First-principles data

compound; symmetry; method; result
ZrK7P4; Pmn21; r²SCAN+rVV10; "electrons per atom (filled shells, K 3p) 6.0; band centre from the Fermi level (filled shells, K 3p) -14.41 eV; electrons per atom (filled shells, Zr 4d) 2.9; electrons per atom (filled shells, P 3p) 4.4; band centre from the Fermi level (filled shells, P 3p) -0.93 eV"
AuY4Se3; Cmmm; r2SCAN; "absorption of a small sphere in water (400 to 700 nm) 27 μm²/μm³; absorption of a small sphere in water (700 to 1350 nm) 11 μm²/μm³"
Li3Tl3PtO8; R-3m; r2SCAN; distance to the next valence band 0.00 eV
C20H14F4O4; P-1; r²SCAN+rVV10; formation energy -0.37 eV/atom